crystal; symmetry; theory; shear modulus [GPa]; Young's modulus [GPa]
Sc2SeS; R-3m; DFT-r2SCAN; 51; 131
chromium vanadate; C2/m; r²SCAN+U; 59; 158
CaPtGa; Pnma; DFT-r2SCAN; 25; 70
Ge5Te6; P-3m1; r²SCAN+rVV10; 12; 33
YBiTe3; R3m; r²SCAN+rVV10; 20; 48
La2Ag3Zn; Cm; DFT-r2SCAN; 17; 46
InGaBi2; I-42d; DFT-PBEsol; 17; 44
CaAu8Bi3; R3m; r²SCAN+rVV10; 26; 73
CuMg14ZnO16; Cmmm; r²SCAN+U; 123; 296
Ti4CuO2; R-3m; DFT-r2SCAN; 92; 236
wilkmanite (Ni3Se4); C2/m; DFT-r2SCAN; 37; 97
CuAu-I InAlAs2; -; DFT-r2SCAN; 36; 91
HgZnBe2Se4; I-42m; r²SCAN+rVV10; 32; 84
MnCo6Al5; Cmmm; DFT-r2SCAN; 114; 283
Ta2PdAl3; P63/mmc; DFT-PBEsol; 112; 278
perovskite magnesium metagermanate; Pnma; DFT-r2SCAN; 128; 321